Task: estimate the SevenNet-0 (machine-learned potential) result for a H_i^{×} center in M'-type yttrium tantalate (24-atom cell, from the pure elements).
Answer: formation energy 1.47 eV

Q: What does r²SCAN+D3(BJ) give for a Sn_Se^{×} center (next to 3 Pt) in SnPtS2Se2 (space group P3m1) (24-atom cell, from the pure elements)?
A: The formation energy is 1.15 eV.

Q: What does r2SCAN give for a neutral P-on-Sb antisite in InGaPSb (space group Pmm2) (32-atom cell, from the pure elements)?
A: The formation energy is -0.45 eV.

Q: What does PBE give for an O_i^{×} center in SnSi4 (space group Cm) (30-atom cell, Si-rich)?
A: The formation energy is -2.96 eV.

Task: estimate the PET-OMAD-S (machine-learned potential) result for a Te_i^{×} center in Cd2TeS (space group P-4m2) (32-atom cell, from the pure elements).
Answer: formation energy 1.41 eV

Task: estimate the PET-MAD-S 1.6 (machine-learned potential) result for a neutral S vacancy (site 2 of 4) in a sheet of HfZr2TaS8 (24-atom cell, from the pure elements).
Answer: formation energy 3.34 eV

Q: What does MACE-MPA-0 (machine-learned potential) give for a Co_Ru^{×} center in RuCo3Si4 (space group R3) (32-atom cell, from the pure elements)?
A: The formation energy is 0.19 eV.

Task: estimate the PBEsol result for a V_B^{×} center in MoAlB MAB phase (space group Cmcm) (30-atom cell, from the pure elements).
Answer: formation energy 1.25 eV